Computed values

1. amorphous In-Ga oxide (In:Ga = 1:1), O atom (bonded to 1 In and 2 Ga at 1.86 to 2.10 Å), defect-free, quenched sample 7: LAK on r2SCAN geometries (remark: such values missed their lab check; a learned potential made the glass) quadrupole coupling C_Q of ¹⁷O 4.63 MHz